First-principles data

formula  space group  case  method  net magnetic moment μ [μB/atom]
AlVO3  P63/mmc  spins up-up-down-down  mBEEF  0.00
Au3Fe2Ge  P63/mmc  on the lattice of Fe2Cu3Ge  rev-vdW-DF2  0.80